First-principles data

Formula, Symmetry, Method, Result
Ni₂La₄N, "C2/m, #12", DFT-r2SCAN, bulk modulus 52 GPa
Sc₃Na₃TeSe₈, "R-3m, #166", r²SCAN+rVV10, mean Bader basin volume (Na) 9.4 Å³; mean Bader basin volume (Sc) 10.8 Å³; mean Bader basin volume (Te) 21.4 Å³; mean Bader basin volume (Se) 35.3 Å³
MnCdCsCl₅, "C2/c, #15", r²SCAN+U+rVV10, field gradient Vzz (Mn) -1.57 ×10²¹ V/m²; field gradient's asymmetry (Mn) 0.85; quadrupole coupling size (Mn) 12.5 MHz; highest NQR line (Mn) 3.39 MHz
TiLaNaO₄, "P4/nmm, #129", DFT-r2SCAN, shear modulus 55.2 GPa; Young's modulus 144 GPa; Poisson ratio 0.30; density 4.91 g/cm³; hydrostatic bulk modulus 122 GPa; universal anisotropy index 0.46